TaNi₆Cd (space group No. 123), (001) biaxial strain, ε = -3%; r2SCAN meta-GGA; reflectance R at λ = 589 nm 65.24 %; real part of the complex refractive index at 589 nm 2.649; 589 nm extinction coefficient 4.144; real part of the complex refractive index at 193 nm 1.197; 193 nm extinction coefficient 2.033
NiPdSi₂ (space group No. 99); mTASK; reflectance R at λ = 589 nm 50.46 %; real part of the complex refractive index at 589 nm 3.449; 589 nm extinction coefficient 2.838; real part of the complex refractive index at 193 nm 1.927; 193 nm extinction coefficient 2.167